Calculated properties

compound	symmetry	system	functional	remark	result
Ru2Si	#62	Ru_Si–Si_i complex, most stable of the geometries considered	RPBE + dilute-defect thermodynamics with r²SCAN vibrations	not checked against measurements	log10 of the equilibrium concentration per lattice site at 400 °C (stoichiometric crystal) -21.9; log10 of the equilibrium concentration per lattice site at 400 °C (0.2 at.% excess Ru) -20.4; log10 of the equilibrium concentration per lattice site at 400 °C (0.2 at.% excess Si) -23.3
hafnium disilicide	#63	Si_i, non-split, open-site interstitial, lowest E_f of those found	RPBE + dilute-defect thermodynamics with r²SCAN vibrations	not checked against measurements	log10 of the equilibrium concentration per lattice site at 400 °C (stoichiometric crystal) -22.6; log10 of the equilibrium concentration per lattice site at 400 °C (0.2 at.% excess Hf) -25.2; log10 of the equilibrium concentration per lattice site at 400 °C (0.2 at.% excess Si) -21.4
rhodium monosilicide	#198	Si_Rh	RPBE + dilute-defect thermodynamics with r²SCAN vibrations	not checked against measurements	log10 of the equilibrium concentration per lattice site at 400 °C (stoichiometric crystal) -21.7; log10 of the equilibrium concentration per lattice site at 400 °C (0.2 at.% excess Rh) -30.9; log10 of the equilibrium concentration per lattice site at 400 °C (0.2 at.% excess Si) -12.6
PdAl	#198	Al_Pd–Pd_i complex, most stable of the geometries considered	r²SCAN + dilute-defect thermodynamics with r²SCAN vibrations	not checked against measurements	log10 of the equilibrium concentration per lattice site at 400 °C (stoichiometric crystal) -24.4; log10 of the equilibrium concentration per lattice site at 400 °C (0.2 at.% excess Al) -20.3; log10 of the equilibrium concentration per lattice site at 400 °C (0.2 at.% excess Pd) -28.5
Al3Lu	#221	Al_Lu	PBEsol + dilute-defect thermodynamics with r²SCAN vibrations	not checked against measurements	log10 of the equilibrium concentration per lattice site at 400 °C (stoichiometric crystal) -11.5; log10 of the equilibrium concentration per lattice site at 400 °C (0.2 at.% excess Al) -2.7; log10 of the equilibrium concentration per lattice site at 400 °C (0.2 at.% excess Lu) -22.0
ScAl	#221	Al_i, near-⟨-111⟩ Al-Al split interstitial on the Al site	PBEsol + dilute-defect thermodynamics with r²SCAN vibrations	not checked against measurements	log10 of the equilibrium concentration per lattice site at 400 °C (stoichiometric crystal) -21.5; log10 of the equilibrium concentration per lattice site at 400 °C (0.2 at.% excess Al) -19.7; log10 of the equilibrium concentration per lattice site at 400 °C (0.2 at.% excess Sc) -23.2
zirconium monosilicide	#63	V_Si	PBEsol + dilute-defect thermodynamics with r²SCAN vibrations	the same calculation in r2SCAN missed its lab check on diffusion in compounds	log10 of the equilibrium concentration per lattice site at 400 °C (stoichiometric crystal) -17.7; log10 of the equilibrium concentration per lattice site at 400 °C (0.2 at.% excess Si) -26.5; log10 of the equilibrium concentration per lattice site at 400 °C (0.2 at.% excess Zr) -2.4
zirconium disilicide	#63	Zr_Si, site symmetry m2m, multiplicity 4, lowest of such forms found	PBEsol + dilute-defect thermodynamics with r²SCAN vibrations	not checked against measurements	log10 of the equilibrium concentration per lattice site at 400 °C (stoichiometric crystal) -27.5; log10 of the equilibrium concentration per lattice site at 400 °C (0.2 at.% excess Si) -37.0; log10 of the equilibrium concentration per lattice site at 400 °C (0.2 at.% excess Zr) -6.6
zirconium trialuminide	#139	Al_Zr, Al3Zr-type structure	RPBE + dilute-defect thermodynamics with r²SCAN vibrations	not checked against measurements	log10 of the equilibrium concentration per lattice site at 400 °C (stoichiometric crystal) -12.5; log10 of the equilibrium concentration per lattice site at 400 °C (0.2 at.% excess Al) -2.9; log10 of the equilibrium concentration per lattice site at 400 °C (0.2 at.% excess Zr) -20.2
nickel monosilicide	#62	Si_Ni	PBEsol + dilute-defect thermodynamics with r²SCAN vibrations	not checked against measurements	log10 of the equilibrium concentration per lattice site at 400 °C (stoichiometric crystal) -15.1; log10 of the equilibrium concentration per lattice site at 400 °C (0.2 at.% excess Ni) -25.6; log10 of the equilibrium concentration per lattice site at 400 °C (0.2 at.% excess Si) -2.9
lutetium monosilicide	#63	V_Si	RPBE + dilute-defect thermodynamics with r²SCAN vibrations	the same calculation in r2SCAN missed its lab check on diffusion in compounds	log10 of the equilibrium concentration per lattice site at 400 °C (stoichiometric crystal) -13.2; log10 of the equilibrium concentration per lattice site at 400 °C (0.2 at.% excess Lu) -2.4; log10 of the equilibrium concentration per lattice site at 400 °C (0.2 at.% excess Si) -20.1
niobium trialuminide	#139	Al_i, near-⟨001⟩ Al-Al split interstitial on the Al site, D022 phase	r²SCAN + dilute-defect thermodynamics with r²SCAN vibrations	not checked against measurements	log10 of the equilibrium concentration per lattice site at 400 °C (stoichiometric crystal) -26.6; log10 of the equilibrium concentration per lattice site at 400 °C (0.2 at.% excess Al) -23.0; log10 of the equilibrium concentration per lattice site at 400 °C (0.2 at.% excess Nb) -29.3